Ag2TeBr4I2 [I4/m, tetragonal] by r²SCAN-L (remark: doubtful: it includes the strain energy of another functional's geometry) -> formation energy -0.38 eV atom⁻¹
FeNi5Zn2C2 [I4/mmm, tetragonal] by DFT-r2SCAN -> formation energy -0.01 eV atom⁻¹
ScPd2Cu [I4/mmm, tetragonal] by r²SCAN+SOC -> formation energy -0.70 eV atom⁻¹
TaNbCu3In3 [P4mm, tetragonal] by MS-PBEl -> formation energy 0.18 eV atom⁻¹